Calculated properties

W, biaxially strained by -1% in the (111) plane
functional: GFN1-xTB (tight binding)
energy difference ΔE with respect to the unstrained lattice: 6.273 meV per atom
average in-plane normal stress (+ tensile, − compressive): -6.046 GPa

InP, +2% biaxial strain parallel to (110), zero out-of-plane strain
functional: GFN1-xTB (tight binding)
energy difference ΔE with respect to the unstrained lattice: 9.787 meV per atom
average in-plane normal stress (+ tensile, − compressive): 2.814 GPa

ordered CdS$_{0.5}$Se$_{0.5}$ (space group P-4m2), biaxially strained by -0.8% in the (001) plane
functional: MACE-MPA-0 (machine-learned potential)
energy difference ΔE with respect to the unstrained lattice: 0.402 meV per atom
average in-plane normal stress (+ tensile, − compressive): -0.287 GPa

galena (PbS) (space group Fm-3m), biaxially strained by +2.4% in the (001) plane
functional: DFT (r2SCAN)
energy difference ΔE with respect to the unstrained lattice: 12.98 meV per atom
average in-plane normal stress (+ tensile, − compressive): 3.102 GPa

KO$_3$Br (space group R3m), biaxially strained by +2.4% in the (0001) plane
functional: SevenNet-0 (machine-learned potential)
energy difference ΔE with respect to the unstrained lattice: 3.199 meV per atom
average in-plane normal stress (+ tensile, − compressive): 1.067 GPa

2H-SnS2 (space group P-3m1), +1% biaxial strain in the (0001) plane, other dimensions held
functional: PET-MAD-S 1.6+D3(BJ) (machine-learned potential)
energy difference ΔE with respect to the unstrained lattice: 2.471 meV per atom
average in-plane normal stress (+ tensile, − compressive): 1.692 GPa

cubic antiperovskite Ca$_3$NSb, biaxially strained by -3% in the (111) plane
functional: DFT (PBEsol)
energy difference ΔE with respect to the unstrained lattice: 20.17 meV per atom
average in-plane normal stress (+ tensile, − compressive): -4.989 GPa

ordered In$_{0.5}$Ga$_{0.5}$N (space group R-3m), biaxially strained by -3% in the (0001) plane
functional: PET-OMat-S (machine-learned potential)
energy difference ΔE with respect to the unstrained lattice: 27.96 meV per atom
average in-plane normal stress (+ tensile, − compressive): -14.11 GPa